Simulation summary

crystal; space group; system; functional; remark; enthalpy of formation [eV atom⁻¹]
tetragonal Ru₂CaAs₂; I4/mmm, tetragonal; -; DFT (PBEsol); -; -0.66
tetragonal HgPb₂ZnS₄; P4̄2m, tetragonal; -; PET-OMat-S (machine-learned potential); -; -0.36
rhombohedral AgIr₃Sr₂; R3̄m, rhombohedral; -; PET-OMat-S (machine-learned potential); -; -0.18
orthorhombic Ga₄PAs₂Sb; Pmm2, orthorhombic; -; MS1; -; -0.30
orthorhombic Au₂AgMg₃Ca₆; Cmmm, orthorhombic; -; DFT (PBEsol); -; -0.35
monoclinic In₂CaS₃O; Cm, monoclinic; -; DFT (r2SCAN); -; -1.44
AlPS2TeSe; P1; 2 + 2 superlattice; DFT (r2SCAN); -; -0.48
Ca2IrB; R3m; -; DFT (PBEsol); -; -0.38
monoclinic PtPb₂S₆; C2/m, monoclinic; -; rev-vdW-DF2; doubtful: it includes the strain energy of another functional's geometry; -0.26
rhombohedral La₂PSe; R3̄m, rhombohedral; -; r2SCAN+D3(BJ)-ATM; -; -2.14
rhombohedral SnGa₂GeSe₂; R3m, rhombohedral; -; DFT-LDA; doubtful: it includes the strain energy of another functional's geometry; -0.23
hexagonal VCaB₄; P6/mmm, hexagonal; -; DFT (PBEsol); -; -0.53
Sc2HfInC; P4/mmm; -; DFT (PBEsol); -; -0.68
tetragonal ordered Mg₀.₈Zn₀.₂O; I4/mmm, tetragonal; -; DFT (r2SCAN); -; -2.74
Al3GaN2As2; Cmm2; -; DFT (PBEsol); -; -0.48
cubic AlAgLaSr; F4̄3m, cubic; -; WC; -; -0.21
tetragonal Hg₂SiGeP₄; I4̄, tetragonal; -; DFT-LDA; -; -0.06
cubic PtRb₂; Fm3̄m, cubic; -; DFT (PBEsol); -; 0.15
hexagonal MgTi₄C₂P; P6̄m2, hexagonal; -; BLYP; -; -0.76
tetragonal RhVTi₂; P4/mmm, tetragonal; -; DFT (PBEsol); -; -0.45
tetragonal Pd₂CaP₂; P4/mmm, tetragonal; -; DFT (r2SCAN); -; -0.89
CsAgPbF6; P312; -; BEEF-vdW; -; -2.12
rhombohedral AlIrRu₄Mo₂; R3̄m, rhombohedral; -; MACE-MPA-0 (machine-learned potential); -; -0.12
orthorhombic ordered Ga₀.₅Al₀.₅As; Pmm2, orthorhombic; -; r2SCAN+D4; -; -0.53